Simulation summary

## Mg$_{3}$ZnSe$_{4}$ [#121]
r2SCAN, harmonic results
highest phonon frequency calculated with r²SCAN: 339 1/cm
r2SCAN frequency of the softest cell-doubling mode (imaginary shown as negative): 54 1/cm
ω$_{upper}$/ω$_{lower}$ of the lowest phonon gap (r2SCAN, 1 for no gap): 1.063

## MgZn$_{2}$Se$_{3}$ [#9]
r2SCAN, harmonic results
highest phonon frequency calculated with r²SCAN: 316 1/cm
r2SCAN frequency of the softest cell-doubling mode (imaginary shown as negative): 43 1/cm
ω$_{upper}$/ω$_{lower}$ of the lowest phonon gap (r2SCAN, 1 for no gap): 1.226